Simulation summary

Within r2SCAN, Sb on a Si site at the Si-terminated NiSi₂(111)/N-terminated TiN(111) coincidence interface (preferred site, area per solute 0.88 nm², surface cell ratio 7:12, relative rotation 10.9°, residual TiN strain -2.8% / -2.8%) (remark: an idealized interface, with no sites tried inside the TiN) is found to have a shortest Sb-N distance from the solute of 2.08 Å, a shortest Sb-Ni distance from the solute of 2.49 Å, a shortest Sb-Si distance from the solute of 2.82 Å, a Bader charge of the Sb solute of 0.76 e and a Voronoi volume of the Sb solute of 16.6 Å³.